We ran transition-state theory on rev-vdW-DF2//r2SCAN+rVV10 on the reaction O-H* + Ru(EtCp)2 → O-Ru(EtCp)* + EtCpH (Ru(EtCp)2 = bis(ethylcyclopentadienyl)ruthenium) at a full inhibitor layer of 2,2,6,6-tetramethyl-3,5-heptanedione (enol) (bound by Hthd + OH* → C11H19O2* + H2O; 1.4 per nm²), less one molecule per cell, on amorphous SiO₂ with 4.1 OH per 100 Å² of surface (1.45 nm² cell, gas at 10 Pa) (remark: not checked against measurements; one patch of a glass that a learned potential made; the product can fall back, so it assumes a further step that takes 1 s; the slab has a lower form; with estimated vibrations) and found that its common logarithm of the net per-site reaction rate in s⁻¹ at 350 °C, competition from other reactions ignored is -10.4.
We ran transition-state theory on r2SCAN+rVV10 on the reaction [C4H9S]* + HfCp(OMe)3 → OMe* + [C4H9S]Hf(C5H5)(OMe)2 (HfCp(OMe)3 = (cyclopentadienyl)trimethoxohafnium) at a full inhibitor layer of butanethiol (bound by BuSH + OH* → C4H9S* + H2O; 3.3 per nm²), less one molecule per cell, on amorphous HfO₂ with 6.7 OH per 100 Å² of surface (1.19 nm² cell, gas at 10 Pa) (remark: not checked against measurements; no saddle was found; one patch of a glass that a learned potential made; the products lie above the transition state; with estimated vibrations) and found that its common logarithm of the net per-site reaction rate in s⁻¹ at 150 °C, competition from other reactions ignored is -10.9, its common logarithm of the net per-site reaction rate in s⁻¹ at 250 °C, competition from other reactions ignored is -7.4 and its common logarithm of the net per-site reaction rate in s⁻¹ at 350 °C, competition from other reactions ignored is -5.6.
When the reaction C4H7O2* → C3H7* + CO2 at a full inhibitor layer of butanoic acid (bound by nPrCOOH → C4H7O2* + ½ H2; 6.1 per nm²) on clean (111) surface of copper (1.48 nm² cell) is calculated with transition-state theory on rev-vdW-DF2//r2SCAN+rVV10 (remark: r2SCAN+rVV10 missed its lab check on layers' densities and losses; faster ways of decomposing weren't searched; with estimated vibrations), the common logarithm of the net per-site reaction rate in s⁻¹ at 150 °C, competition from other reactions ignored is -19.0, the common logarithm of the net per-site reaction rate in s⁻¹ at 250 °C, competition from other reactions ignored is -12.9, the common logarithm of the net per-site reaction rate in s⁻¹ at 350 °C, competition from other reactions ignored is -8.7 and the common logarithm of the net per-site reaction rate in s⁻¹ at 450 °C, competition from other reactions ignored is -5.7.
When the reaction CoCp2 → C10H9Co* + H* (by C-H scission; CoCp2 = bis(cyclopentadienyl)cobalt) at a full inhibitor layer of acetic acid (bound by AcOH → C2H3O2* + ½ H2; 7.6 per nm²), less one molecule per cell, on clean (0001) surface of ruthenium (1.57 nm² cell, gas at 10 Pa) is calculated with transition-state theory on optB88-vdW//r2SCAN+rVV10 (remark: not checked against measurements; assumes that the H is carried off; with estimated vibrations), the common logarithm of the net per-site reaction rate in s⁻¹ at 150 °C, competition from other reactions ignored is -19.9, the common logarithm of the net per-site reaction rate in s⁻¹ at 250 °C, competition from other reactions ignored is -16.4 and the common logarithm of the net per-site reaction rate in s⁻¹ at 350 °C, competition from other reactions ignored is -13.7.
We ran transition-state theory on rev-vdW-DF2//r2SCAN+rVV10 on the reaction Mo(cht)(CO)3 → C10H7MoO3* + H* (by C-H scission, on the surface's metal atoms; Mo(cht)(CO)3 = tricarbonyl(cycloheptatriene)molybdenum) at a full inhibitor layer of 3-hexyne (bound by hexyne → C6H9* + ½ H2; 2.8 per nm²), less one molecule per cell, on bare TiN(100) surface (1.78 nm² cell, gas at 10 Pa) (remark: not checked against measurements; assumes that the H is carried off; from a constrained structure, not a true saddle; its electronic state is in doubt; other bonds change too; with estimated vibrations) and found that its common logarithm of the net per-site reaction rate in s⁻¹ at 150 °C, competition from other reactions ignored is -9.8, its common logarithm of the net per-site reaction rate in s⁻¹ at 250 °C, competition from other reactions ignored is -8.5 and its common logarithm of the net per-site reaction rate in s⁻¹ at 350 °C, competition from other reactions ignored is -7.7.
When the reaction Mo(MeCp)(CO)2(NO) → Mo(MeCp)(CO)(NO)* + CO* (Mo(MeCp)(CO)2(NO) = dicarbonyl(methylcyclopentadienyl)(nitrosyl)molybdenum) at a full inhibitor layer of butanethiol (bound by BuSH → C4H9S* + ½ H2; 6.1 per nm²) on clean (110) surface of tungsten (1.48 nm² cell, gas at 10 Pa) is calculated with transition-state theory on optB88-vdW//r2SCAN+rVV10 (remark: not checked against measurements; from a constrained structure, not a true saddle; the final products' energy is unknown; the inhibitors move aside, over an unknown barrier; the top may be a constrained point on the way into the layer; with estimated vibrations), the common logarithm of the net per-site reaction rate in s⁻¹ at 150 °C, competition from other reactions ignored is -62.0, the common logarithm of the net per-site reaction rate in s⁻¹ at 250 °C, competition from other reactions ignored is -51.0 and the common logarithm of the net per-site reaction rate in s⁻¹ at 350 °C, competition from other reactions ignored is -43.6.
When the reaction MoO2Cl2 → MoO2Cl* + Cl* at a full inhibitor layer of CF3C2H4SH (bound by CF3C2H4SH → C3H4SF3* + ½ H2; 5.9 per nm²), less one molecule per cell, on clean (110) surface of molybdenum (1.54 nm² cell, gas at 10 Pa) is calculated with transition-state theory on rev-vdW-DF2//r2SCAN+rVV10 (remark: not checked against measurements; from a constrained structure, not a true saddle; the rate leaves out the wait in a deeper state, so may be far too fast; the reference layer relaxed to a lower form; the top may be a constrained point on the way into the layer; the top of the way in, as none of the reaction's own was located; with estimated vibrations), the common logarithm of the net per-site reaction rate in s⁻¹ at 250 °C, competition from other reactions ignored is -6.0, the common logarithm of the net per-site reaction rate in s⁻¹ at 400 °C, competition from other reactions ignored is -4.7 and the common logarithm of the net per-site reaction rate in s⁻¹ at 550 °C, competition from other reactions ignored is -3.9.
When the reaction N-H* + HfCp(NMe2)3 → N-Hf(C5H5)(NMe2)2* + HNMe2 (HfCp(NMe2)3 = (cyclopentadienyl)tris(dimethylamido)hafnium) on amorphous Si₃N₄ with surface densities of 4.3 NH₂ and 4.3 NH per nm² (1.16 nm² cell, gas at 10 Pa) is calculated with transition-state theory on r2SCAN+rVV10 (remark: this method missed its lab check on sticking probabilities; a lower, reacted state exists; its edge-sharing tetrahedra may be unusually reactive; one patch of a glass that a learned potential made; the slab has a lower form), the common logarithm of the net per-site reaction rate in s⁻¹ at 150 °C, competition from other reactions ignored is 1.5, the common logarithm of the net per-site reaction rate in s⁻¹ at 250 °C, competition from other reactions ignored is 0.4, the common logarithm of the net per-site reaction rate in s⁻¹ at 350 °C, competition from other reactions ignored is -0.4 and the common logarithm of the net per-site reaction rate in s⁻¹ at 450 °C, competition from other reactions ignored is -0.9.